Simulation summary

Compound  Symmetry  System  Theory  Remark  Static dielectric constant  experiment
K2UO4  I4/mmm, #139  -  GGA-PBEsol  -  12.9  -
RbYLuF7  Amm2, #38  using the CsYLuF7 cell parameters  r²SCAN  -  9.1  -
BeTe  P4_2/mnm, #136  -  GGA-PBEsol  -  8.2  -
CaPdBi2O6  R3, #146  -  r²SCAN  -  40.7  -
Cs2Na2Mg4As3P  I4mm  at 4 GPa  r²SCAN  -  11.4  -
monoclinic AlNbO4  C2/m, #12  +3% [010] uniaxial strain  GGA-PBEsol  -  15.5  unstrained AlNbO4 (C2/m): static permittivity = 12 (ceramic, microwave frequency)
Li3TaO4  C2/m, #12  under biaxial strain of -1% in the (001) plane  GGA-PBEsol  -  28.6  -
RbInBr3  Imm2, #44  -  r²SCAN  -  5.5  -
NaCuSe  Cmcm  at 6 GPa  GGA-PBEsol  -  11.5  -
c-Hf3N4  -  -1.5% [110] uniaxial strain  r²SCAN  -  39.9  Hf3N4 (amorphous): static permittivity = 30 (film, grown by atomic layer deposition)
CsNaSe  P4/nmm, #129  -  GAM  -  10.1  -
InB4N3P2  Imm2, #44  -  GGA-PBEsol  doubtful  14.2  -